{"formula": "(1 0 0)-oriented YRu₂P₂ surface", "sg": "#139", "case": "t_film = 8.0 Å", "xc": "DFT (PBEsol)", "surface energy σ [J/m²]": 2.15}
{"formula": "(11-20)-oriented ordered Cd₀.₄Zn₀.₆Se₀.₄Te₀.₆ surface", "sg": "#160", "case": "t_film = 6.6 Å", "xc": "MACE-MPA-0 (machine-learned potential)", "surface energy σ [J/m²]": 0.20}
{"formula": "(1 1 0)-oriented NaAlAsI surface", "sg": "#69", "case": "t_film = 14.7 Å", "xc": "PET-OMAD-S (machine-learned potential)", "surface energy σ [J/m²]": 0.33}
{"formula": "(1 0 1)-oriented Zr₂Si surface", "sg": "#140", "case": "t_film = 4.1 Å", "xc": "SevenNet-l3i5 (machine-learned potential)", "surface energy σ [J/m²]": 1.78}